scalar-relativistic r2SCAN run on free pair of neutral oxygen and tantalum atoms, μ < 0 if Ta is δ−, lowest-energy electronic solution found finished: dipole moment at a separation of 0.5 Å = -0.31 D, dipole moment at a separation of 0.6 Å = 0.23 D, dipole moment at a separation of 0.7 Å = 0.54 D, dipole moment at a separation of 0.8 Å = -4.26 D, dipole moment at a separation of 0.9 Å = -3.54 D, dipole moment at a separation of 1 Å = -2.55 D
ωB97X-D3(BJ) run on gaseous PtH(CH3)(CO)2 finished: electric dipole moment = 1.66 D